DFT results

We ran DFT-PBEsol on tungsten-site tantalum (Ta_W) in Nb3WC4 (R-3m) (sublattice concentration 1/4) and found that its substitution energy E_sub is -1.6 eV. When the (10-10) 2H-CuAlO2 surface (12.3 Å slab) is calculated with DFT-HSE06, the theoretical Eg^dir is 3.618 eV. When the (100) surface of InGa4As2Sb3 (I-4m2) (4.3 Å film) is calculated with r2SCAN+rVV10, the theoretical Eg^dir is 0.726 eV. When a neutral nitrogen-site vacancy (V_N) (next to 2 Al) in InAl2N3 (Imm2) (54-atom simulation cell) is calculated with vdW-DF2, the theoretical largest eigenvalue gap in the neighborhood of the Fermi level is 1.641 eV and the theoretical energy gap between occupied and unoccupied states is 0.094 eV. We ran DFT-r2SCAN on the (110) surface of Fe2Co2Ni (I4mm) (5.2 Å film) and found that its E_surf is 2.5 J m-2. We ran DFT-r2SCAN on iridium-site cobalt (Co_Ir) in Sc2Ir (Fd-3m) (sublattice concentration 1/8) and found that its density of states N(E) averaged over approximately EF ± 0.4 eV is 0.791 states/eV per atom. We ran r2SCAN+rVV10 on hafnium-site lutetium (Lu_Hf) in HfSi2C3 (Imm2) (sublattice concentration 1/9) and found that its substitution energy E_sub is 1.3 eV. We ran DFT-PBEsol on titanium-site iridium (Ir_Ti) in tetragonal SrTiO3 (I4/mcm) (sublattice concentration 1/8) and found that its net spin magnetization integrated over the cell is 1 μ_B and its maximum spin magnetic moment on a single atom is 0.457 μ_B. When the (100) Ag3Cu surface (P4/nmm) (8.5 Å slab) is calculated with DFT-r2SCAN, the E_surf is 1.2 J m-2. When the (100) surface of Pd6CuAs (I4/mmm) (8.1 Å film) is calculated with DFT-HSE06, the vacuum work function is 4.9 eV. We ran vdW-DF on the (100) surface of SrCa2Ga2 (I4/mmm) (14.5 Å film) and found that its vacuum work function is 1.7 eV. We ran PET-OMAD-S (machine-learned potential) on a neutral iridium-site vacancy (V_Ir) (site 2 of 2) in Y5Ir2Pb (Fmmm) (32-atom supercell, referenced to the pure elements) and found that its formation energy is 2.1 eV. We ran DFT-PBEsol on tin-site bismuth (Bi_Sn) in Au7AgIn2Sn2 (C2/m) (sublattice concentration 1/4) (remark: doubtful) and found that its density of states N(E) averaged over approximately EF ± 0.4 eV is 0.341 states/eV per atom. When SrZnSi (P6_3/mmc) is calculated with AM05, the density of states N(E) averaged over approximately EF ± 0.4 eV is 0.295 states/eV per atom. We ran DFT-HSE06 on silicon-site tungsten (W_Si) in TaSi2 (P3_212) (sublattice concentration 1/18) and found that its density of states N(E) averaged over approximately EF ± 0.4 eV is 0.268 states/eV per atom. We ran DFT-HSE06 on the (10-10) surface of LuPtSn (P-62m) (6.4 Å film) and found that its density of states N(E) averaged over approximately EF ± 0.2 eV is 0.546 states/eV per atom.